When the (11-20) surface of ZrMo2SiC4 [P3m1] (5.1 Å film) is calculated with AM05, the density of states within about 0.2 eV of the Fermi energy is 0.307 states/eV per atom. We ran DFT (r2SCAN) on a sheet of NbSn2S4Se2 [C2/m] (3 layers) and found that its density of states within about 0.2 eV of the Fermi energy is 0.219 states/eV per atom.